First-principles data

| Formula | Symmetry | System | Theory | Remark | Result |
|---|---|---|---|---|---|
| chlorinated monoclinic HfO$_2$(-111), with 2.3 terminal Cl and 6.9 bridging Cl per nm² | - | F atom (bonded to 2 Hf of the surface) of reacted HF (split into F (on Hf) and H (on Cl)), coverage 0.76 × 10¹⁴ cm⁻² | r²SCAN ΔSCF on r²SCAN+rVV10 geometries | not checked against measurements; other products may be lower | ΔBE(F 1s) vs. F bonded to H in HF(g) -3.07 eV; initial-state contribution to the fluorine 1s chemical shift from fluorine bonded to hydrogen in HF vapour 0.92 eV; final-state relaxation contribution to the F 1s chemical shift from fluorine bonded to hydrogen in the free HF molecule -3.99 eV |
| a single Pt adatom on Au(111) under 3% of biaxial tension | - | - | DFT (PBEsol) | not checked against measurements | hopping diffusion barrier E$_{hop}$ along the lowest-barrier direction 0.226 eV; adatom–surface atom exchange barrier, E$_{ex}$ 0.591 eV |
| low-cristobalite SiO$_2$(101) carrying 4.9 single (Q³) SiOH groups per 100 Å² | - | reaction B-O-H* + GaMe3 → B-O-GaMe2* + CH4 (next cycle's ligand exchange; following O-H* + BCl3 → O-BCl2* + HCl and then O-BCl2* + H2O → O-BCl(OH)* + HCl and then O-BCl(OH)* + H2O → O-B(OH)2* + HCl; the grafted B is bonded to one O of the surface), 1.63 nm² supercell | rev-vdW-DF2//r²SCAN+rVV10 | not checked against measurements | reactant adsorption energy (negative if bound) -0.72 eV; reaction energy after byproduct desorption, relative to the separated reactants -1.16 eV; ΔE from infinitely separated reactants to infinitely separated products for the best of the sites tested -1.67 eV; ΔE$_{rxn}$ from separated reactants to products still adsorbed on the surface -1.33 eV; desorption energy E$_{des}$ of the gaseous product 0.16 eV |
| orthorhombic Hf$_{0.5}$Zr$_{0.5}$O$_2$(100) film on an amorphous SiO$_2$ substrate | - | Zr atom (bonded to 6 O at 2.04 to 2.30 Å and 1 Si at 2.76 Å; 2.1 Å from the defect's centre; 1.3 Å into the orthorhombic Hf0.5Zr0.5O2 from the interface) at an O vacancy (charge -2; 0.4 Å into the orthorhombic Hf0.5Zr0.5O2 from the interface) in a stack | HSE06 hybrid DFT | one small model of the interface; the alloy is an ordered stand-in | zirconium partial atomic charge (IAO scheme, ground state) 1.43 e |
| SiO$_2$ on Si(001) under 1.5% in-plane biaxial tension | - | O atom (bonded to 2 Si at 1.63 Å with an angle of 151°; 6.0 Å from the defect's centre; 5.0 Å into the amorphous SiO2 from the other interface) at interstitial H (charge +1; 4.7 Å into the amorphous SiO2 from the interface) in a stack | HSE06 hybrid DFT | one small model of the interface | oxygen partial atomic charge (IAO scheme, ground state) -0.92 e |
| MgO | - | V$_{O}$-Ti$_{Mg}$ associate, charge +1, spin 1/2, about C2v symmetry, nucleus: Mg with 5 O at 2.06 to 2.14 Å, 3.0 Å from the atom with the most spin, mean of 2 alike | PBEsol on HSE06 geometries | - | C$_Q$(²⁵Mg) 1.66 MHz; spin density integrated over the atom's Voronoi cell -0.001 electrons |
| α-Ga2O3 (R-3c) with W on 1.56% of the Ga sites (6.5×10²⁰ cm⁻³) | - | periodic array of neutral dopants, at the undoped r2SCAN lattice, no spin-orbit coupling | r2SCAN meta-GGA | not checked against measurements | calculated average energy above E$_v$ of the dopant-induced gap band in the majority-spin channel 3.45 eV; calculated bottom of the majority-spin impurity band in the band gap, measured from the valence band maximum 3.45 eV; calculated upper limit of the majority-spin band of impurity gap states above the valence-band maximum (VBM) 3.45 eV; occupancy of the majority-spin in-gap impurity band 100 %; percentage tungsten character of the dopant-induced in-gap band in the majority spin channel 78 %; degree of localisation of the majority-spin in-gap impurity band on the atoms neighbouring W 12 % |
| SiH$_3$SiH$_2$SiH$_2$ on Co/Si-terminated CoSi(100) + 1.3 iPr-amd/nm² precoverage | - | 1.56 nm² cell, iPr-amd: N,N'-diisopropylacetamidinate | r²SCAN+rVV10//rev-vdW-DF2 | the same calculation in rev-vdW-DF2 missed its lab check on clean surfaces; the slab's lower magnetic state isn't used | formation energy referenced to gas-phase SiH$_4$ and H$_2$ -3.11 eV |
| a free-standing (111) film of 6 cation layers cut from polar orthorhombic (Pca21) Hf0.5Zr0.5O2 | - | polar axis c, Hf and Zr in alternate planes, with 1 × (OH⁻ added on the positive face and H⁺ added on the negative face), doped with 2 La for Hf and 1 O vacancy per 45 Å² cell, dopants in the middle layers | r²SCAN+rVV10 | not checked against measurements; the doped film is only metastable | layer-resolved mean bond-vector change on doping, cation layer 1 from the positive polar surface 0.03 Å; layer-resolved mean bond-vector change on doping, cation layer 2 from the positive polar surface 0.14 Å; layer-resolved mean bond-vector change on doping, cation layer 3 from the positive polar surface 0.63 Å; layer-resolved mean bond-vector change on doping, cation layer 4 from the positive polar surface 0.74 Å; layer-resolved mean bond-vector change on doping, cation layer 5 from the positive polar surface 0.28 Å; layer-resolved mean bond-vector change on doping, cation layer 6 from the positive polar surface 0.10 Å |
| free-standing 2H-WS$_2$ monolayer with an adsorbed Mn atom | - | - | rev-vdW-DF2 | such values missed their lab check | (2+/+) level relative to the valence band maximum -0.51 eV; (2+/+) level's depth below the conduction band minimum 2.38 eV; charge-state transition energy E(+2/+1) on the absolute vacuum scale -6.44 eV |
| hydroxyl-terminated α-Al$_2$O$_3$(0001) at a bridging OH coverage of 15.3 nm⁻² | - | N atom (in C10H24N3W; bonded to C and W; accepting an H bond from O; one of 2 alike) of the adsorbed product of the step O-H* + W(NtBu)2(NMe2)2 → O-W(NtBu)2(NMe2)* + HNMe2, coverage 0.73 × 10¹⁴ cm⁻² | HSE06 ΔSCF on r²SCAN+rVV10 geometries | not checked against measurements; the product may have lower forms | core-level N 1s binding-energy shift (relative to N bonded to C and W in gaseous W(NtBu)2(NMe2)2) -1.61 eV |
| 4H-SiC | P63mc | B on Si's site next to Ga on Si's site, 4H polytype, charge -1, spin 1/2, on the hexagonal site of Si and the hexagonal site of Si, about C1 symmetry, nucleus: Si with 4 C at 1.88 to 1.90 Å, 1.89 Å from the atom with the most spin | PBEsol on HSE06 geometries | the isotropic part lacks core polarization | isotropic ²⁹Si hyperfine parameter A$_{iso}$ 12.2 MHz; anisotropic ²⁹Si hyperfine constant b (A∥ = a + 2b) 0.06 MHz |
| monoclinic Ga$_2$O$_3$ | - | Ti$_{Ga}$-Al$_{Ga}$ associate, charge state 0, total spin 1/2, Ga sites with CN = 6 (avg. Ga–O 2.00 Å) and CN = 6 (avg. 2.00 Å), point group ≈ C1 | HSE06 hybrid DFT | - | summed spin population Σρ(Al) 0.00 electrons; summed spin population Σρ(Ga) 0.01 electrons; summed spin population Σρ(O) 0.07 electrons; summed spin population Σρ(Ti) 0.90 electrons |
| P_In near the Al$_2$O$_3$/In-terminated InP(001) interface | - | InP side of interface 1 (upper cation-terminated (001) face, against Al$_2$O$_3$), 0.4 Å deep, coordinated by 3 O + 2 P | TASK | one site in one model; a charge may be bound only by the small cell; the same calculation in HSE06 missed its lab check | disproportionation energy U_eff for 2 D^q → D^(q+1) + D^(q−1), q = 0 0.92 eV; disproportionation energy U_eff for 2 D^q → D^(q+1) + D^(q−1), q = -1 -0.10 eV |
| WBr5 + GeH4 → WHBr4 + GeH3Br TS (ligand exchange, gas phase) | - | doublet path | ωB97X-D3(BJ) | - | d(Ge–Br) of the forming bond 2.62 Å; Mayer bond order between the bond-forming Ge and Br atoms 0.50 |
| reaction AlBrI$_3$* → AlBrI$_2$* + I* on Al-terminated D023-ZrAl$_3$(110) | - | - | harmonic transition-state theory on optB88-vdW//rev-vdW-DF2 | the same calculation in rev-vdW-DF2 missed its lab check on barriers; no saddle, as the path falls straight to the products | base-10 logarithm of the forward reaction rate constant in s⁻¹ at 200 °C 11.6; base-10 logarithm of the forward reaction rate constant in s⁻¹ at 300 °C 11.9; base-10 logarithm of the forward reaction rate constant in s⁻¹ at 400 °C 12.0; log10(k$_{rev}$/s⁻¹) at 300 °C, per site at unit coverages 1.1 |